First-principles data

At the DFT (r2SCAN) level, Mn2CrGeN(100) (space group #140) (10.3 Å thin film) (remark: doubtful) shows an electron work function of 3.52 eV.
According to HISS, Ti2V2C3(010) (space group #12) (4.5 Å thin film) has an electron work function of 3.41 eV.
According to hybrid DFT (HSE06), the (100) surface of La4YSn3 (space group I4/mcm) (12.4 Å film) has an electron work function of 3.14 eV.
According to r2SCAN+rVV10, Mg3ZnAl3Ge2(10-10) (space group #189) (5.8 Å thin film) has an electron work function of 4.28 eV.
According to HSE12s, Ti5FeN6(010) (space group #12) (8.9 Å thin film) (remark: not the ground state; doubtful: this k-mesh is coarse for a metal) has an electron work function of 3.31 eV.
At the DFT (LDA) level, the (010) surface of CaNiAl (space group Pbcm) (3.7 Å film) shows an electron work function of 2.49 eV.
At the DFT-PBEsol level, the (10-10) surface of Sc3RhAl3Si2 (space group P-62m) (17.1 Å film) shows an electron work function of 3.49 eV.
According to DFT (LDA), Ga2Al3O8(100) (space group #12) (13.5 Å thin film) has an electron work function of 7.14 eV.
At the vdW-DF-cx level, ScNiSn(110) (space group #216) (4.3 Å thin film) shows an electron work function of 3.86 eV.
According to mBEEF, the (001) surface of HfAuIn (space group Cmcm) (5.1 Å film) has an electron work function of 4.03 eV.
According to r2SCAN+SOC, V2WMo2(0001) (space group #166) (8.9 Å thin film) has an electron work function of 3.99 eV.
At the BEEF-vdW level, Y2Al(010) (space group #62) (5.1 Å thin film) shows an electron work function of 3.24 eV.
According to hybrid DFT (HSE06), Mg4La5Al(110) (space group #123) (5.5 Å thin film) has an electron work function of 2.92 eV.
According to HSEsol, SrAuCuGe2(100) (space group #119) (6.5 Å thin film) has an electron work function of 3.94 eV.
At the DFT-PBEsol level, the (110) surface plane of V3S4 (trivanadium tetrasulfide) (space group #12) (9.2 Å thin film) (remark: not the ground state) shows an electron work function of 4.89 eV.
According to DFT (r2SCAN), the (010) surface of Pd5Au2Zn2 (space group C2/m) (7.9 Å film) has an electron work function of 4.88 eV.
At the hybrid DFT (HSE06) level, a free-standing 2D crystal of NbW4S8Se2 (space group #8) (1-layer slab) shows an electron work function of 5.89 eV.
At the DFT (r2SCAN) level, ZrTiN2(001) (space group #141) (10.9 Å thin film) shows an electron work function of 2.26 eV.
At the SCAN+rVV10 level, a (001) film of MgZrN2 (about 11 Å thick ({11-20} on the underlying hexagonal axes), with Cu for the outermost Mg) (remark: doubtful) shows an electron work function of 3.37 eV.
According to hybrid DFT (HSE06), a (10-11) film of Y4Rh2Au (about 12 Å thick (on the ordered crystal's own axes)) has an electron work function of 2.91 eV.
According to hybrid DFT (HSE06), the (100) surface of La4InTe3 (space group I4/mmm) (12.8 Å film) has an electron work function of 3.10 eV.
At the r2SCAN+rVV10 level, BaPd2InAl(100) (space group #129) (4.6 Å thin film) shows an electron work function of 2.26 eV.
At the rMS-RPBEl level, TiTaMnIr(110) (space group #216) (4.3 Å thin film) (remark: doubtful) shows an electron work function of 4.34 eV.
According to DFT-PBEsol, the (10-10) surface of Ag2Cr2TiSe6 (space group P-31m) (5.4 Å film) has an electron work function of 5.04 eV.